First-principles data

## α-cristobalite SiO2(101) with a single-silanol density of 4.9 nm⁻², reaction O-BCl2* + H2 → O-BHCl* + HCl (co-reactant's ligand exchange; following O-H* + BCl3 → O-BCl2* + HCl; the grafted B is bonded to one O of the surface), 1.63 nm² supercell
r2SCAN+rVV10 results
pre-reaction HOMO level of the slab relative to E_vac: -8.25 eV
E_LUMO of the slab vs. vacuum (before the step): -1.65 eV
transition-state shift in the cell's outward dipole with respect to the surface before the reaction step: 0.04 e Å